First-principles data

| Crystal | Symmetry | System | Theory | Remark | Result |
|---|---|---|---|---|---|
| BiGaO3 | R32, No. 155 | - | MACE-MPA-0+D3(BJ) (machine-learned potential) | - | isotropic shear modulus μ (Hill approximation) 40.87 GPa; aggregate Young's modulus Y (VRH) 112.3 GPa; C11 243.4 GPa; C12 137.8 GPa; C13 112.2 GPa; C33 164.9 GPa |
| Ge2As2Te5 | P-3m1 | neutral Te vacancy (next to 3 As), 36-atom cell, from the pure elements | MACE-MPA-0 (machine-learned potential) | doubtful: it includes the strain energy of another functional's geometry | energy of formation 1.15 eV |